Computed values

With r2SCAN, we obtain for an ordered alloy with As substituting for 1 of 8 P atoms in InP (space group #216) (In8P7As (F-43m), uncharged cell, pure shear stress on (111) along [11-2], other stresses zero) a true shear stress (at 42% shear strain) of 4.50 GPa and a true shear stress (at 45.5% shear strain) of 4.25 GPa.